{"formula": "gas-phase dissociation InHEt2 → InHEt + C2H5", "xc": "ωB97M-V//ωB97X-D3(BJ)", "remark": "not checked against measurements", "bond dissociation energy at 0 K [eV]": 2.48}
{"formula": "gas-phase reaction Hf(N(CH3)2)3Cp → HfH(N(CH3)2)2Cp + CH3NCH2", "xc": "r²SCAN-D4//PBE0-D3(BJ)", "remark": "the same calculation in ωB97M-V missed its lab check on main-group barriers", "activation enthalpy at 298 K (one step) [kJ/mol]": 189.6}
{"formula": "cubic Al2Lu", "sg": "Fd-3m", "case": "Lu interstitial (Lu_i)", "xc": "DFT-r2SCAN", "remark": "this method missed its lab check on diffusion in compounds; its lowest form is Lu on Al's site plus Al interstitial; a lower path may exist", "migration barrier [eV]": 1.44, "activation energy of diffusion, formation plus migration (stoichiometric crystal at 300 °C) [eV]": 6.43, "migration barrier counted from the lowest metastable state on its path [eV]": 0.07}
{"formula": "monoclinic IGZO", "sg": "P2/m", "case": "H–Sn defect pair (H_i–Sn_Ga), ordered cations, spin moment of 1 μB in the +1 charge state and 0 μB in the 0 charge state, with the 0 state in a metastable geometry", "xc": "DD-r²SCAN", "remark": "one charge is never the lowest (negative U); the pair isn't bound at some charges", "transition level above valence band (+1/0) [eV]": 3.13, "transition level below conduction band (+1/0) [eV]": 0.95}